1. Si(110) surface with all other sites capped by H, band of the antisymmetric Si-H stretch of SiH3 bonded to Si (one mode per cell) at the reacting site after the step Si2H6(g) → Si2H5* + H* (at two bonded surface atoms (bare Si and bare Ge)), computational cell 1.3 nm² in area: rev-vdW-DF2 (remark: not checked against measurements; the product may have lower forms) infrared intensity (per cell, field normal to the surface) 1.6 km/mol